Simulation summary

PBE gives V2TaNbO8 (Immm) (spins ferromagnetic) a net spin moment of 0.33 μB per atom.

r²SCAN gives PbVGe2 (P4/mmm) a net spin moment of 0.42 μB per atom.

PBE+D3(BJ) gives Mn2Sb2Te5 (P-3m1) (+1.5% uniaxial strain along [11-20]) a net spin moment of 1.08 μB per atom.

PBE+D3(BJ) predicts that VSSe (P-6m2) (-1% biaxial strain in the (0001) plane) has a net spin moment of 0.25 μB per atom.

PBEsol predicts that ordered Na0.75Li0.25FeO2 (P1) has a net spin moment of 0.00 μB per atom.

PBE predicts that FeAl (Pm-3m) (-2% biaxial strain in the (001) plane) has a net spin moment of 0.36 μB per atom.

PBEsol gives FePt2Cu (Pmmm) (+2% uniaxial strain along [010], other dimensions held) a net spin moment of 0.00 μB per atom.

r²SCAN gives Mn3PtO (P-4m2) (+0.8% uniaxial strain along [110]) a net spin moment of 0.00 μB per atom.

PBE predicts that CuZn6O7 (Imm2) has a net spin moment of 0.07 μB per atom.

PBE predicts that TiSiN (I41md) has a net spin moment of 0.18 μB per atom.

WC predicts that Co3Si2 (P-6m2) (on the lattice of Ru3Si2) has a net spin moment of 0.60 μB per atom.

r²SCAN predicts that mu-phase Ta7Fe6 has a net spin moment of 0.72 μB per atom.

r²SCAN gives manganite (HMnO2) (at 4 GPa) a net spin moment of 0.00 μB per atom.

rev-vdW-DF2 gives VSn2S6 (P-3m1) (at 3 GPa) a net spin moment of 0.12 μB per atom.

PBE+U predicts that Li2CaVF8 (I-4) has a net spin moment of 0.08 μB per atom.

PBE predicts that CoAgAl (P3m1) (+2.4% biaxial strain in the (0001) plane) has a net spin moment of 0.34 μB per atom.

r²SCAN gives RbVFeF7 (Cmcm) a net spin moment of 0.57 μB per atom.

RPBE gives Co3SeSn2Te (R3m) a net spin moment of 0.10 μB per atom.

optB86b-vdW gives CoPt2Ni (Cmmm) (+1.5% biaxial strain in the (100) plane) (remark: not the ground state) a net spin moment of 0.00 μB per atom.

PBE+U predicts that ilmenite-type MnGeO3 (R-3) (+2.4% biaxial strain in the (0001) plane) has a net spin moment of 0.00 μB per atom.

PBEsol predicts that Mn2Co4GeSb (R-3m) (-1% biaxial strain in the (0001) plane) has a net spin moment of 1.34 μB per atom.

rVV10+U gives Mn2OSe (P-4m2) (+1% biaxial strain in the (001) plane) a net spin moment of 0.00 μB per atom.

r²SCAN gives TiCo (Pm-3m) (remark: not the ground state; doubtful) a net spin moment of 0.43 μB per atom.

LDA predicts that Cu2Zn3O5 (R3m) has a net spin moment of 0.00 μB per atom.